First-principles data

Crystal  Space group  System  Method  Remark  Result
EuGe2-type BaSi2  -  -  LAK  -  density of states N(E) averaged over approximately E_F ± 0.2 eV 0.252 states/eV per atom; mean carrier speed at the Fermi energy 5.703 10⁵ m/s
LaSiBi2  P4/mmm  constrained to the LaGeBi2 lattice  PBEsol  doubtful  density of states N(E) averaged over approximately E_F ± 0.2 eV 0.663 states/eV per atom; mean carrier speed at the Fermi energy 6.394 10⁵ m/s
PdAu5Ni4  Cmmm  -  PBEsol  -  density of states N(E) averaged over approximately E_F ± 0.2 eV 1.110 states/eV per atom; spin polarisation near the Fermi level -64.07 %; G_VRH 48.14 GPa; polycrystalline Young's modulus (Hill) 133.2 GPa; maximum local spin moment 0.483 μB; Poisson's ratio (Hill) 0.384
CuPbOS  P4/nmm  -  r²SCAN+rVV10  doubtful: the average over energy may be far from the value at the Fermi level itself, and can even change the other way  density of states N(E) averaged over approximately E_F ± 0.2 eV 0.459 states/eV per atom